{"compound": "ordered WS1.25Se0.75", "space_group": "Pm, no. 6", "system": "ordered Pm structure with 25% unlike-atom pairs", "method": "LDA", "calculated band gap [eV]": 0.69}
{"compound": "Sn3C", "space_group": "Pmn21", "method": "PBEsol", "ρ_calc [g/cm^3]": 6.419, "average nearest-neighbor distance [angstrom]": 2.192, "a-axis length [angstrom]": 3.595, "b-axis lattice constant [angstrom]": 7.300, "unit-cell parameter c [angstrom]": 7.258, "average Sn-site bond length (first coordination sphere) [angstrom]": 2.196}
{"compound": "calcium magnesium osmium oxide Ca2MgOsO6", "space_group": "Fm-3m, no. 225", "method": "PBEsol", "ΔE_f [eV per atom]": -2.23}
{"compound": "AlAs2B3N2", "space_group": "P3m1, no. 156", "method": "PBEsol", "ρ_calc [g/cm^3]": 4.495, "average nearest-neighbor distance [angstrom]": 1.841, "a-axis length [angstrom]": 3.137, "unit-cell parameter c [angstrom]": 10.29, "mean As-site bond distance (CN = 4) [angstrom]": 2.003}